{"compound": "ordered Sr0.7Ca0.3", "space_group": "P-1", "method": "r²SCAN+D3(BJ)", "heat of formation [eV atom⁻¹]": 0.01}
{"compound": "ZrAl2Si", "space_group": "I4/mmm", "method": "LDA", "remark": "doubtful: it includes the strain energy of another functional's geometry", "heat of formation [eV atom⁻¹]": -0.52}